Calculated properties

C18H6F18N2 (P-1) / r2SCAN+rVV10 / mh* at 2° from [1−10]: 2.4 m_0 / mh* along [110]: 8.3 m_0
TiF4 (P-1) / r2SCAN+rVV10 / number of electrons in occupied 3d states per Ti atom: 1.8 / normalized first moment of the occupied Ti 3d projected density of states about the VBM: -2.27 eV / number of electrons in occupied 2p states per F atom: 5.5 / normalized first moment of the occupied F 2p projected density of states about the VBM: -1.33 eV
LaSi3 (Cmcm) / DFT (r2SCAN) / lightness (L*): 80 / a* coordinate in CIELAB color space: -1 / b* value: 4 / chroma C*: 4
BaCuTe2S4 (I-42m) / DFT (r2SCAN) / number of electrons in occupied 5p states per Ba atom: 6.0 / centroid of the occupied Ba 5p PDOS (EF = 0): -12.87 eV / number of electrons in occupied 3d states per Cu atom: 9.7 / centroid of the occupied Cu 3d PDOS (EF = 0): -1.88 eV / number of electrons in occupied 5s states per Te atom: 1.9 / centroid of the occupied Te 5s PDOS (EF = 0): -11.26 eV
RbHgAuS2 (P2/c) / r2SCAN+rVV10 / CBM effective mass: 0.59 m_0
Sr3CaY3Te8 (R-3m) / r2SCAN+rVV10 / optical reflectivity R at 450 nm: 32 % / optical reflectivity R at 550 nm: 22 % / optical reflectivity R at 633 nm: 20 % / optical reflectivity R at 650 nm: 20 %
Mn9Te8 (P1) / r2SCAN+rVV10 / Mn–Te nearest-neighbor distance: 2.68 Å
Zr8Co2Pt (C2/m) / DFT (r2SCAN) / interband contribution to ε2 at 0.5 eV: 64 / interband contribution to ε2 at 0.75 eV: 57 / interband contribution to ε2 at 1 eV: 46 / interband contribution to ε2 at 1.25 eV: 40 / interband contribution to ε2 at 1.5 eV: 34 / interband contribution to ε2 at 2 eV: 23
NaFeInF6 (P42nm) / r2SCAN+U / CBM effective mass: 0.58 m_0
EuScGe (I4/mmm) / DFT (r2SCAN) / N(EF): 0.34 per eV per atom
K2Ag2CaCl6 (C2/m) / r2SCAN+rVV10 / zz component of the Ca electric-field-gradient tensor in its principal axis system: 1.15 ×10²¹ V/m² / asymmetry parameter of the electric field gradient at Ca: 0.88 / absolute value of the nuclear quadrupole coupling constant of calcium: 1.13 MHz / maximum calcium nuclear quadrupole resonance (NQR) frequency: 0.223 MHz
CuMnP2O7 (C2) / r2SCAN+U / zz component of the Cu electric-field-gradient tensor in its principal axis system: -19.2 ×10²¹ V/m² / asymmetry parameter of the electric field gradient at Cu: 0.01 / absolute value of the nuclear quadrupole coupling constant of copper: 102 MHz / maximum copper nuclear quadrupole resonance (NQR) frequency: 50.9 MHz / zz component of the Mn electric-field-gradient tensor in its principal axis system: 8.48 ×10²¹ V/m² / asymmetry parameter of the electric field gradient at Mn: 0.20
Mo6Ga31 (P-1) / DFT (r2SCAN) / average QTAIM charge of Mo: 0.08 e / average QTAIM charge of Ga: -0.01 e
3R-CuAlO2 / r2SCAN with spin–orbit coupling / valence-band spin splitting: 0.00 meV / spin-splitting coefficient αVB: 0.00 eV Å / spin splitting of the conduction band: 0.00 meV / SOC-induced spin-splitting parameter α (conduction band): 0.00 eV Å
KCaInCl6 (P-31c) / r2SCAN+rVV10 shifted to the HSE06 gap / n∞: 1.66 / optical permittivity ε_opt: 2.77 / refractive index n (λ = 589 nm): 1.69 / long-wavelength birefringence: 0.015 / birefringence at 589 nm: 0.016 / Abbe number: 41
PdBi4 (P4/nbm) / r2SCAN+rVV10 / interband contribution to ε2 at 0.5 eV: 87 / interband contribution to ε2 at 0.75 eV: 60 / interband contribution to ε2 at 1 eV: 50 / interband contribution to ε2 at 1.25 eV: 40 / interband contribution to ε2 at 1.5 eV: 30 / interband contribution to ε2 at 2 eV: 32